Simulation summary

Pd4Cu3Ga2, (10-10) thin film, thickness ≈ 7 Å, indices referred to the ordered cell, Zn substituted for the outermost Cu by GGA-PBEsol => work function Φ 4.62 eV
V5Pt4Ni (P4/mmm), (101) surface, 5.3 Å film by r²SCAN => work function Φ 4.58 eV
ZrCd3 (Pm-3m), (111) slab, 15.0 Å thin film by DFT-LDA => work function Φ 4.14 eV
Ni5AlSe2, neutral nickel on the aluminum site in a sheet, 32-atom host supercell by GGA-PBEsol (remark: doubtful) => work function Φ 4.77 eV
La3Bi2Te (Immm), (100) surface, 9.2 Å film by GGA-PBEsol => work function Φ 3.29 eV
TiNbRu2 (P4/mmm), (110) slab, 4.3 Å thin film by r²SCAN => work function Φ 4.35 eV
AuIn8 (I4/mmm), (100) slab, 4.9 Å thin film by HSE => work function Φ 4.19 eV
L12 UIr3, (111) slab, 6.9 Å thin film by r2SCAN+SOC => work function Φ 4.27 eV
Sc4TiSb5 (I4/mmm), (100) surface, 8.1 Å film by WC => work function Φ 3.95 eV
LaY2In6 (P6/mmm), (10-10) slab, 7.4 Å thin film by r²SCAN => work function Φ 4.17 eV
BaAuNiSn2, (100) thin film, thickness ≈ 9 Å, indices referred to the ordered cell, Ge substituted for the outermost Sn by GGA-PBEsol => work function Φ 3.69 eV
La3Y2Au3, (001) thin film, around 11 Å in thickness, indices relative to the ordered structure's axes by MS-B86bl => work function Φ 2.82 eV
Ni3Te2Se4 (C2/m), (110) slab, 14.4 Å thin film by GGA-PBEsol => work function Φ 5.14 eV
TbPt2In (P63/mmc), (10-10) surface, 3.9 Å film by GGA-PBEsol => work function Φ 3.73 eV
MoCo3Al2 (P4/mmm), (110) slab, 9.7 Å thin film by HSE => work function Φ 4.63 eV
BaTiNiAs2, (100) film, about 12 Å thick, with Zr for the outermost Ti by GGA-PBEsol => work function Φ 3.76 eV
MgPdAuZn, (110) film, about 13 Å thick, with Cu for the outermost Au by HSE => work function Φ 4.17 eV
NbS2, two-dimensional (2D) nanosheet by DFT-LDA => work function Φ 5.54 eV
SrRh2As2 (P2_1/c), (001) slab, 12.6 Å thin film by OFR2 => work function Φ 3.99 eV
Sc3PtNi2 (P4/mmm), (110) slab, 9.0 Å thin film by GGA-PBEsol => work function Φ 3.59 eV
Mg2La8In (C2/m), (001) surface, 15.2 Å film by r2SCAN+SOC => work function Φ 2.99 eV
Ir2Ni (Pnma), (001) slab, 3.9 Å thin film by r2SCAN+SOC => work function Φ 4.63 eV
Sc6Sn2Si (P-62m), (10-10) slab, 19.9 Å thin film by SOGGA => work function Φ 3.60 eV
Nb5Ga3, (101) film, about 11 Å thick, with Ta for the outermost Nb by r²SCAN => work function Φ 4.12 eV